GGA-PBEsol gives Ni4Ag5Sn3 (space group P3m1) (at 4.5 GPa) a calculated bandgap of 0.00 eV.
PET-OMat-S (machine-learned potential) gives the Ni-Pd compound Ni5Pd3 (space group I4/mmm) a ΔHf of 0.04 eV per atom.
HSEsol gives CoNi3O4 (space group Cmmm) (+3% uniaxial strain along [001]) a maximum local spin moment of 2.616 μB.
r²SCAN predicts that FeO3Sb (space group R3c) has a maximum local spin moment of 4.010 μB.